Simulation summary

[GFN1-xTB (tight binding)] orthorhombic ordered AlP0.6As0.4 [Imm2] (remark: without LO-TO splitting): highest zone-center phonon frequency = 417 cm⁻¹